Calculated properties

Ca2MgRh4P3 [P-4m2] by DFT-r2SCAN → 4d orbital population per Rh atom (occupied states) 8.5, occupied Rh 4d band center relative to the Fermi level -2.95 eV, 3p orbital population per P atom (occupied states) 3.8, occupied P 3p band center relative to the Fermi level -4.48 eV